Simulation summary

Task: estimate the r2SCAN+rVV10 result for Se [No. 148].
Answer: crystal density 4.82 g cm⁻³, formation energy ΔE$_{cp}$ relative to the most competing phases 24 meV atom⁻¹ and cohesive energy per atom 2.68 eV per atom
In experiments on it, the density is 4.71 g/cm³ (rhombohedral Se6). In experiments on Se (P3121), the cohesive energy is 237 kJ/mol, or 2.46 eV per atom (0 K).

Q: What does r2SCAN+rVV10 give for (NH3OH)2C4O4N10·H2O [P-1]?
A: The crystal density is 1.86 g cm⁻³, the formation energy ΔE$_{cp}$ relative to the most competing phases is 495 meV atom⁻¹ and the cohesive energy per atom is 4.16 eV per atom.